Computed values

Compound & System & Theory & N-H distance at the transition state (a bond that the reaction forms) [Å] & C-H distance at the transition state (a bond that the reaction breaks) [Å] \\
\hline
low-cristobalite SiO$_{2}$(101) carrying 4.9 single (Q³) SiOH groups per 100 Å² & reaction O-Ta(NMe2)4* + NH2 → O-Ta(NMe2)3(NMeCH2)* + NH3 (hydrogen abstraction by a radical; following O-H* + Ta(NMe2)5 → O-Ta(NMe2)4* + HNMe2; the grafted Ta is bonded to one O of the surface), 1.63 nm² supercell & r2SCAN+rVV10 & 1.60 & 1.18 \\